Simulation summary

- gaseous TiCl4(OH2): PBE0-D3(BJ) permanent dipole moment 3.70 D, highest occupied molecular orbital eigenvalue, ε_HOMO -8.98 eV, computed HOMO-LUMO energy gap 5.43 eV, zero-point correction 81.0 kJ mol⁻¹, standard-state entropy at 298 K 418 J/(mol K), harmonic ν̃ of the most intense IR band 429 cm-1
- gaseous Mo(SiH2Cl)CpCl(CO)(NO): ωB97X-D3(BJ) total dipole moment 5.78 D